Calculated properties

atomic F adsorbed on Mo(110), with half a layer of O in threefold hollows (2×1), 0.89 adsorbates per nm²; RPBE; shortest bond length between an F atom of the adsorbate and an Mo atom of the surface: 2.10 Å